First-principles data

Within r2SCAN, Si-site Nb at the Si-core Frank partial dislocation of vacancy character in carborundum (P6<sub>3</sub>mc) (4H polytype, b = 1/4[0001], ξ along ⟨11-20⟩, faulted (0001) plane, lowest-energy core among those searched, 12.3 Å line length per defect) (remark: not checked against measurements) is found to have an ε(+1/0) − E<sub>VBM</sub>,bulk at the core of 1.29 eV, a (+1/0) transition level above the bulk valence band maximum for the defect in bulk material of 1.78 eV and a (0/-1) transition level above the bulk valence band maximum for the defect in bulk material of 2.43 eV.

Within HSE06, the F–La complex (F<sub>i</sub>–La<sub>Ca</sub>) in fluorite calcium difluoride (most favourable atomic arrangement for each defect charge) (remark: not checked against measurements) is found to have a charge-state transition level (+/0) referenced to the VBM of 1.24 eV, a shift per unit pressure of the (+1/0) defect level measured from the valence band edge, E<sub>T</sub> − E<sub>V</sub> of -16 meV/GPa and a pressure coefficient of E<sub>C</sub> − ε(+1/0) of 92 meV/GPa.